Simulation summary

Calculations on an O atom (bonded to 1 In and 3 Zn; 2.18 Å from the defect) at an O vacancy holding two H (charge 0; as two H on metals; the missing O was bonded to 1 In and 3 Zn; nearest metals In at 2.0 Å, Zn at 2.1 Å, Zn at 2.1 Å, Zn at 2.3 Å and In at 3.3 Å) in a-InZnO (In:Zn = 1:3) with DFT (r2SCAN) (remark: such values missed their lab check; a learned potential made the glass) yield an oxygen-17 quadrupolar coupling C_Q of -1.56 MHz and an EFG asymmetry parameter η of 0.60.
Calculations on gaseous HCOOMe (name: methyl formate) with G0W0@ωB97X-D3(BJ)//ωB97X-D3(BJ) yield an electron binding energy of occupied level 1, numbered downward from the highest with degenerate levels taken together of 11.3 eV, an electron binding energy of occupied level 2, numbered downward from the highest with degenerate levels taken together of 11.8 eV, an electron binding energy of occupied level 3, numbered downward from the highest with degenerate levels taken together of 13.5 eV, an electron binding energy of occupied level 4, numbered downward from the highest with degenerate levels taken together of 14.5 eV, an electron binding energy of occupied level 5, numbered downward from the highest with degenerate levels taken together of 15.3 eV and an electron binding energy of occupied level 6, numbered downward from the highest with degenerate levels taken together of 16.7 eV.